First-principles data

Calculations on a Si dangling bond (backed by three Si, a centre of the Pb family) near the interface of SiO₂ on a Si(001) substrate (model #2) (d = 1.3 Å into Si from interface 2, εF at EV of Si, vs. H₂ molecules) with r2SCAN (remark: one site in one model; not checked against measurements) yield a formation energy from the H-passivated site (charge +1) of 1.47 eV, a formation energy from the H-passivated site (charge 0) of 1.08 eV and a formation energy from the H-passivated site (charge -1) of 1.56 eV.
Calculations on an unsaturated bond on a Si atom bonded to three C atoms, close to the interface of SiO₂ on 4H-SiC(1-100) (0.3 Å into the 4H-SiC from interface 1, Fermi level at the VBM of 4H-SiC, against H2 molecules) with r2SCAN (remark: one site in one model; not checked against measurements) yield a formation energy from the H-passivated site (charge +1) of 0.47 eV, a formation energy from the H-passivated site (charge 0) of 1.56 eV and a formation energy from the H-passivated site (charge -1) of 4.10 eV.